Simulation summary

| Compound | Symmetry | Case | Functional | Remark | Result |
|---|---|---|---|---|---|
| CaZr27Ti26C54 | P-1 | - | r2SCAN meta-GGA | - | net magnetization 0.00 Bohr magnetons per atom |
| GeIrSe | P21/c | elements: metals | r²SCAN+rVV10 | - | energy cost of the most favourable interchange of two atoms of different species 4.45 eV |
| Na6Sr18FeRu5O36 | P-3 | - | r2SCAN meta-GGA | - | V/N 13.9 A^3/atom |
| Ba6Al2O8(O2) | I4/m | - | DD-RSH-CAM with spin-orbit coupling | - | calculated band gap 5.36 eV |
| Ni6SiS2 | I-4m2 | - | r2SCAN meta-GGA | - | bulk elastic modulus 170 GPa |
| cubic pyrochlore yttrium pyrogermanate | - | - | G0W0 from r²SCAN | - | calculated QP gap at the G0W0 level 5.94 eV |
| Tm2V3Ge4 | P21/c | - | r2SCAN meta-GGA | 4f moments left out | max. atomic moment 1.65 Bohr magnetons; spontaneous magnetization 0.00 T; absolute value of the spin polarization at EF 0.00 %; energy of the lowest non-ferromagnetic order relative to the ferromagnetic state -89 meV per magnetic atom |
| Li24Nb7WO28 | P1 | - | r2SCAN meta-GGA | - | V/N 9.8 A^3/atom |
| Hf3Ge | P42/n | interstitial S | r2SCAN meta-GGA | - | single-atom sulfur binding energy in the host 2.49 eV; ΔV on adding one S atom 12.9 Å3; difference in total cell magnetic moment (with minus without one interstitial S atom) 0.00 Bohr magnetons |
| Sr2CaAlO4F | Fmmm | - | r2SCAN meta-GGA | - | formation energy -3.39 eV atom⁻¹ |
| ordered Hg0.2Zn0.8Se | I-4 | - | r²SCAN+rVV10 | - | density ρ 6.04 g cm⁻³; E_hull (compound itself excluded from the hull) 9 meV/atom; atomization energy per atom 2.80 eV atom⁻¹ |
| CaGdO2 | R-3m | interstitial C atom (C_i) | r2SCAN meta-GGA | - | difference in total cell magnetic moment (with minus without one interstitial C atom) 0.42 Bohr magnetons |
| Y4InN3 | P63/mmc | (0001) surface | r2SCAN meta-GGA | on the Y side of (0001), nearest to Y | r²SCAN barrier height Eb for dissociative chemisorption of gaseous H2 0.148 eV; DFT-r2SCAN transition-state energy for bond cleavage in H2 0.15 eV |
| calcium tungsten oxide (CaWO4) | P2/c | - | HSE06 hybrid DFT | - | calculated band gap 4.97 eV |
| SrTeO4 | P21/c | no spin | r²SCAN+rVV10 | - | calculated smallest direct band-gap energy Eg,dir 3.21 eV |
| Ta2MnFe3(10-12) surface | P63/mmc | - | r2SCAN meta-GGA | - | surface energy 2.85 J m⁻² |